{"formula": "In4Ga3AlSb8", "sg": "No. 115", "xc": "PET-OMat-S (machine-learned potential)", "frequency of the lowest Γ-point optical mode (negative values denote imaginary frequencies) [cm^-1]": 26.70}
{"formula": "AgF2H", "sg": "No. 166", "case": "at 8 GPa", "xc": "PBEsol", "frequency of the lowest Γ-point optical mode (negative values denote imaginary frequencies) [cm^-1]": 48.69, "⟨ε_∞⟩": 3.573, "orientationally averaged refractive index in the long-wavelength limit": 1.890}
{"formula": "CoNiSn", "sg": "No. 216", "xc": "PET-OMat-S (machine-learned potential)", "remark": "not the ground state", "frequency of the lowest Γ-point optical mode (negative values denote imaginary frequencies) [cm^-1]": 154.7}
{"formula": "Hf5MnRh4", "sg": "No. 123", "xc": "PBEsol", "frequency of the lowest Γ-point optical mode (negative values denote imaginary frequencies) [cm^-1]": 38.08}
{"formula": "Mn2Co4Pd", "sg": "No. 160", "xc": "MACE-MPA-0 (machine-learned potential)", "frequency of the lowest Γ-point optical mode (negative values denote imaginary frequencies) [cm^-1]": 53.26}
{"formula": "CsAgPdSe2", "sg": "No. 44", "xc": "PBEsol", "frequency of the lowest Γ-point optical mode (negative values denote imaginary frequencies) [cm^-1]": 33.73}
{"formula": "Ta4AuC2Bi", "sg": "No. 187", "xc": "PET-MAD-S 1.6 (machine-learned potential)", "frequency of the lowest Γ-point optical mode (negative values denote imaginary frequencies) [cm^-1]": 33.06}
{"formula": "Hf3Zr2TaN6", "sg": "No. 156", "xc": "PBEsol", "frequency of the lowest Γ-point optical mode (negative values denote imaginary frequencies) [cm^-1]": 62.77}
{"formula": "Fe2Pd5Ni2Si", "sg": "P4/mmm", "xc": "PET-OMat-S (machine-learned potential)", "frequency of the lowest Γ-point optical mode (negative values denote imaginary frequencies) [cm^-1]": 50.95}
{"formula": "MnCo2PtNi4", "sg": "No. 123", "xc": "PBEsol", "frequency of the lowest Γ-point optical mode (negative values denote imaginary frequencies) [cm^-1]": 124.2}
{"formula": "Sc5Ag4Sn", "sg": "No. 123", "xc": "MACE-MPA-0 (machine-learned potential)", "frequency of the lowest Γ-point optical mode (negative values denote imaginary frequencies) [cm^-1]": 43.22}
{"formula": "Cs2PdTeO6", "sg": "No. 164", "xc": "PBEsol", "frequency of the lowest Γ-point optical mode (negative values denote imaginary frequencies) [cm^-1]": 30.08, "⟨ε_∞⟩": 3.819, "orientationally averaged refractive index in the long-wavelength limit": 1.954, "double refraction (n_e − n_o)": 0.652}